Calculated properties

formula, space group, functional, r2SCAN-based critical temperature within the isotropic Migdal–Eliashberg formalism [K]
PtTc₃Zr₄, "Im3̄m, No. 229", isotropic Eliashberg theory in r2SCAN, 0.0